rhombohedral TiCoAl₂ in R3m / MACE-MPA-0 (machine-learned potential) / B_0 110 GPa
triclinic PtTeS₄ in P1̄ / rVV10 / B_0 35 GPa
MgCdTeSe in Cc / MACE-MPA-0 (machine-learned potential) / B_0 38 GPa
orthorhombic Ni₄CuRhAl₈ in Cmmm / PET-OMat-S (machine-learned potential) / B_0 108 GPa
monoclinic TaNbMo₂As₈ in Pm / GGA-PBEsol / B_0 148 GPa
monoclinic Li₂BaCaBi₂ in C2/m / LC-ωPBE / B_0 36 GPa
tetragonal WCo₃Al₂ in P4/mmm / GGA-PBEsol / B_0 230 GPa
orthorhombic Sr₂MgBiP in Cmc2₁ / GGA-PBEsol / B_0 38 GPa
orthorhombic Y₃Mn₄Sn₄ in Immm / GGA-PBEsol / B_0 75 GPa
rhombohedral LiLuSe₂ in R3̄m / HSE / B_0 45 GPa
trigonal CsGaBiH in P3m1 / GGA-PBEsol / B_0 23 GPa
orthorhombic TiTaMo₄ in Cmmm / GGA-PBEsol / B_0 237 GPa
Ta7VCr2Rh2 in Cm / GGA-PBEsol / B_0 235 GPa
orthorhombic PdPtCuAl in Fmmm / r²SCAN / B_0 195 GPa
cubic ZrScAl₆ in Fm3̄m / MACE-MPA-0 (machine-learned potential) / B_0 98 GPa
rhombohedral SrIrCuZn in R3m / GGA-PBEsol / B_0 72 GPa